Simulation summary

crystal; symmetry; functional; remark; me* [m0]
orthorhombic Pt3HgO6; Cmmm; PBEsol; doubtful: the gap is so narrow that the bands may be inverted; 2.92
triclinic ordered CuAl0.5Ga0.5S0.5Te1.5; P1; PBEsol; doubtful; 0.23